compound & symmetry & system & functional & result & measured \\
\hline
Cs5Cu2F8 & #71 & - & GGA-PBE & mass density 3.76 g/cm3; energy relative to the most stable decomposition products 69 meV/atom; energy of cohesion 3.55 eV per atom & - \\
LaLu2BiO6 & #26 & - & r²SCAN & mass density 9.06 g/cm3; energy of cohesion 6.36 eV per atom & - \\
K4Ru3Cl12 & #166 & - & r²SCAN+rVV10 & mass density 3.20 g/cm3; energy relative to the most stable decomposition products 11 meV/atom; energy of cohesion 3.54 eV per atom & - \\
LiCrTcO4 & Imm2 & - & r²SCAN+U & mass density 5.03 g/cm3; energy relative to the most stable decomposition products 1 meV/atom & - \\
LiTbMgHg4 & I-4m2 & - & r²SCAN & mass density 11.06 g/cm3; DOS at EF 0.289 per eV per atom & - \\
KFeCl4 & #5 & - & r²SCAN+U+rVV10 & mass density 2.38 g/cm3 & - \\
AgRuO3 & #148 & - & vdW-DF-cx & mass density 6.88 g/cm3; energy relative to the most stable decomposition products 47 meV/atom; DOS at EF 0.30 per eV per atom & - \\
Ba2SbCl & #225 & - & r²SCAN+rVV10 & mass density 5.20 g/cm3; energy relative to the most stable decomposition products 104 meV/atom; energy of cohesion 4.04 eV per atom & - \\
LiBe5H11 & #20 & - & r²SCAN & mass density 0.75 g/cm3; energy relative to the most stable decomposition products 15 meV/atom & - \\
Al2TeO6 & #146 & - & r²SCAN & mass density 4.99 g/cm3; energy relative to the most stable decomposition products 144 meV/atom; energy of cohesion 5.18 eV per atom & - \\
LiVH4 & #123 & spin-restricted & r²SCAN & mass density 2.67 g/cm3; energy of cohesion 2.81 eV per atom; DOS at EF 0.11 per eV per atom & - \\
Si2N2ICl & Pc & - & GGA-PBE & mass density 3.11 g/cm3; energy relative to the most stable decomposition products 31 meV/atom; energy of cohesion 4.68 eV per atom & - \\
Cd2PdI6 & #22 & - & GGA-PBE & mass density 2.45 g/cm3; energy relative to the most stable decomposition products 20 meV/atom; energy of cohesion 1.93 eV per atom & - \\
V3N2 & #167 & - & r²SCAN & mass density 6.18 g/cm3; energy relative to the most stable decomposition products 47 meV/atom; energy of cohesion 5.87 eV per atom; DOS at EF 0.70 per eV per atom & - \\
AgMo6Te6 & #12 & - & GGA-PBE & mass density 6.72 g/cm3; energy relative to the most stable decomposition products -19 meV/atom; energy of cohesion 4.44 eV per atom; DOS at EF 0.34 per eV per atom & - \\
Y2Os3Al & #194 & - & r²SCAN & mass density 11.88 g/cm3; energy of cohesion 6.44 eV per atom; DOS at EF 0.84 per eV per atom & - \\
LuAgAl & Pnma & - & r²SCAN & mass density 8.45 g/cm3; energy relative to the most stable decomposition products 28 meV/atom; energy of cohesion 4.00 eV per atom; DOS at EF 0.44 per eV per atom & - \\
2H-NaTaS2 & - & - & r²SCAN & mass density 6.33 g/cm3; energy of cohesion 5.10 eV per atom & - \\
K2PtTe2 & Immm & - & r²SCAN+rVV10 & mass density 5.52 g/cm3; energy relative to the most stable decomposition products -48 meV/atom; energy of cohesion 3.53 eV per atom & - \\
Lu2USc2Pt5 & #63 & - & r²SCAN & mass density 13.57 g/cm3; energy relative to the most stable decomposition products 15 meV/atom; energy of cohesion 6.29 eV per atom; DOS at EF 0.64 per eV per atom & - \\
LaNiZn & #189 & - & GGA-PBE & mass density 7.23 g/cm3; energy relative to the most stable decomposition products -6 meV/atom; energy of cohesion 3.75 eV per atom; DOS at EF 0.76 per eV per atom & - \\
GdZnSi & #187 & - & GGA-PBE & mass density 6.86 g/cm3; energy relative to the most stable decomposition products 7 meV/atom; energy of cohesion 3.75 eV per atom; DOS at EF 0.49 per eV per atom & - \\
BiCoIrO6 & #149 & - & r²SCAN & mass density 8.57 g/cm3; energy relative to the most stable decomposition products 15 meV/atom; energy of cohesion 4.53 eV per atom & - \\
MnF2 & Pbcn & - & r²SCAN+rVV10 & mass density 4.09 g/cm3; energy relative to the most stable decomposition products -162 meV/atom; energy of cohesion 4.66 eV per atom & density = 3.99 g/cm³ (orthorhombic high-pressure phase (II), X-ray density, X-ray diffraction); MnF2 (P42/mnm): cohesive energy = 4.44 eV per atom (heats of formation) \\